First-principles data

r2SCAN+rVV10 gives 4-atom Al nucleus on a Cu(111) substrate (lowest heaped or upright form) a minimum Al–Al distance within the cluster of 2.57 Å, a nearest-neighbour distance to surface Cu of 2.35 Å, a net Bader charge of the cluster of 2.42 e, a Hirshfeld-partitioned net spin moment on the supported cluster of 0.0 μ_B and an adhesion energy relative to the free cluster frozen in its supported geometry (positive = bound) of 7.80 eV.
r2SCAN+rVV10 predicts that 5-atom Al nucleus on an Ag(111) substrate (lowest heaped or upright form) has a minimum Al–Al distance within the cluster of 2.58 Å, a nearest-neighbour distance to surface Ag of 2.53 Å, a net Bader charge of the cluster of 2.41 e, a Hirshfeld-partitioned net spin moment on the supported cluster of 0.0 μ_B and an adhesion energy relative to the free cluster frozen in its supported geometry (positive = bound) of 7.23 eV.
r2SCAN+rVV10 gives a 4-atom Al cluster on bare MgO(100) (lowest flat-lying form) a minimum Al–Al distance within the cluster of 2.71 Å, a nearest-neighbour distance to surface O of 1.99 Å, a net Bader charge of the cluster of 0.39 e, a Hirshfeld-partitioned net spin moment on the supported cluster of 0.0 μ_B and an adhesion energy relative to the free cluster frozen in its supported geometry (positive = bound) of 4.24 eV.
r2SCAN+rVV10 predicts that aluminum cluster (n = 3) on a bare WC(0001) substrate with an tungsten-terminated surface (lowest flat-lying form) has a minimum Al–Al distance within the cluster of 2.59 Å, a nearest-neighbour distance to surface W of 2.64 Å, a net Bader charge of the cluster of 1.34 e, a Hirshfeld-partitioned net spin moment on the supported cluster of 0.4 μ_B and an adhesion energy relative to the free cluster frozen in its supported geometry (positive = bound) of 8.73 eV.